First-principles data

1. TaNb2WS8 (space group Imm2): r2SCAN+rVV10 N(E) within ~0.4 eV of EF 0.542 states/eV per atom